Simulation summary

| Formula | Symmetry | Case | Method | Remark | Result |
|---|---|---|---|---|---|
| barium platinum germanide BaPt$_2$Ge$_2$ | P4/nmm, no. 129 | - | r2SCAN, for the best-conducting or the mean polarisation | - | lowest plasmon excitation energy (polarization-averaged or polarized along the best-conducting direction) 12.62 eV |
| Zr$_3$RbC$_2$O$_2$ | P6$_3$/mmc, no. 194 | wavelength: 633, thickness: 10 | r2SCAN, for the best-conducting or the mean polarisation | - | lowest plasmon excitation energy (polarization-averaged or polarized along the best-conducting direction) 1.36 eV; photon energy for an interband contribution of 1 to the imaginary permittivity (light polarized along the best-conducting direction or polarization-averaged) 1.44 eV |
| Ca-Mg-Cd compound Ca$_2$Mg$_2$Cd | I4/mmm, no. 139 | - | r2SCAN, for the best-conducting or the mean polarisation | - | lowest plasmon excitation energy (polarization-averaged or polarized along the best-conducting direction) 9.72 eV |
| sodium calcium rhodium silicide Na$_2$CaRhSi | P4/nmm, no. 129 | - | r2SCAN, for the best-conducting or the mean polarisation | - | lowest plasmon excitation energy (polarization-averaged or polarized along the best-conducting direction) 6.19 eV |
| ScLu$_3$S$_2$Br$_4$ | P3m1, no. 156 | - | r2SCAN+rVV10, for the best-conducting or the mean polarisation | - | lowest plasmon excitation energy (polarization-averaged or polarized along the best-conducting direction) 19.46 eV |
| palladium telluride Pd$_3$Te$_2$ | R32, no. 155 | - | r2SCAN, for the best-conducting or the mean polarisation | - | lowest plasmon excitation energy (polarization-averaged or polarized along the best-conducting direction) 15.58 eV |
| sodium iridium boride NaIr$_2$B$_2$ | Fddd, no. 70 | - | r2SCAN, for the best-conducting or the mean polarisation | - | lowest plasmon excitation energy (polarization-averaged or polarized along the best-conducting direction) 13.12 eV |
| ThCr2Si2-type Pd$_2$BaAs$_2$ | - | - | r2SCAN, for the best-conducting or the mean polarisation | - | lowest plasmon excitation energy (polarization-averaged or polarized along the best-conducting direction) 3.01 eV |
| CuAu-type BiNa | - | - | r2SCAN+rVV10, for the best-conducting or the mean polarisation | - | lowest plasmon excitation energy (polarization-averaged or polarized along the best-conducting direction) 3.65 eV |
| titanium molybdenum sulfide TiMoS | P4/nmm, no. 129 | - | r2SCAN+D4, for the best-conducting or the mean polarisation | - | lowest plasmon excitation energy (polarization-averaged or polarized along the best-conducting direction) 22.27 eV |
| Li-Mg-Pb compound Li$_2$MgPb$_3$ | P4/mmm, no. 123 | wavelength: 633, thickness: 10 | PBEsol, for the best-conducting or the mean polarisation | - | lowest plasmon excitation energy (polarization-averaged or polarized along the best-conducting direction) 12.10 eV |
| niobium silicide Nb$_3$Si$_2$ | P4/mbm, no. 127 | - | r2SCAN, for the best-conducting or the mean polarisation | above a zero of ε1 at 1.26 eV that is too damped to count | lowest plasmon excitation energy (polarization-averaged or polarized along the best-conducting direction) 20.56 eV |
| strontium copper indium nitride Sr$_8$Cu$_3$In$_4$N$_5$ | Immm, no. 71 | - | r2SCAN+rVV10, for the best-conducting or the mean polarisation | - | lowest plasmon excitation energy (polarization-averaged or polarized along the best-conducting direction) 1.00 eV |
| LiBi2Sb | P4/mmm | - | r2SCAN+rVV10, for the best-conducting or the mean polarisation | - | lowest plasmon excitation energy (polarization-averaged or polarized along the best-conducting direction) 4.77 eV |
| niobium nitride Nb$_3$N$_4$ | P6$_3$/m, no. 176 | - | r2SCAN, for the best-conducting or the mean polarisation | above a zero of ε1 at 1.23 eV that is too damped to count | lowest plasmon excitation energy (polarization-averaged or polarized along the best-conducting direction) 13.93 eV |
| strontium lanthanum copper oxide SrLaCu$_2$O$_6$ | Fm$\bar{3}$m, no. 225 | wavelength: 633, thickness: 10 | r2SCAN, for the best-conducting or the mean polarisation | - | lowest plasmon excitation energy (polarization-averaged or polarized along the best-conducting direction) 3.75 eV |
| Li3Ge | Fm-3m | - | r2SCAN, for the best-conducting or the mean polarisation | - | lowest plasmon excitation energy (polarization-averaged or polarized along the best-conducting direction) 2.34 eV |
| CsI$_3$Br | P$\bar{6}$m2, no. 187 | - | r2SCAN+rVV10, for the best-conducting or the mean polarisation | - | lowest plasmon excitation energy (polarization-averaged or polarized along the best-conducting direction) 4.45 eV |
| ordered SrMg$_{0.75}$Hg$_{0.25}$ | Im$\bar{3}$m, no. 229 | - | r2SCAN, for the best-conducting or the mean polarisation | - | lowest plasmon excitation energy (polarization-averaged or polarized along the best-conducting direction) 8.58 eV |
| BaZr2S3 | P-3m1 | - | r2SCAN+rVV10, for the best-conducting or the mean polarisation | above a zero of ε1 at 2.93 eV that is too damped to count | lowest plasmon excitation energy (polarization-averaged or polarized along the best-conducting direction) 13.01 eV |
| Rh-Pt-Zn compound RhPtZn$_2$ | Fm$\bar{3}$m, no. 225 | - | r2SCAN, for the best-conducting or the mean polarisation | - | lowest plasmon excitation energy (polarization-averaged or polarized along the best-conducting direction) 19.43 eV |
| Th-Pd compound Th$_2$Pd | I4/mcm, no. 140 | - | r2SCAN, for the best-conducting or the mean polarisation | - | lowest plasmon excitation energy (polarization-averaged or polarized along the best-conducting direction) 12.68 eV |
| Ca-Hg compound CaHg$_3$ | Pm$\bar{3}$m, no. 221 | - | r2SCAN, for the best-conducting or the mean polarisation | - | lowest plasmon excitation energy (polarization-averaged or polarized along the best-conducting direction) 6.64 eV |
| Na-Li-Hg compound Na$_6$Li$_2$Hg | I4/mmm, no. 139 | - | r2SCAN, for the best-conducting or the mean polarisation | - | lowest plasmon excitation energy (polarization-averaged or polarized along the best-conducting direction) 6.75 eV |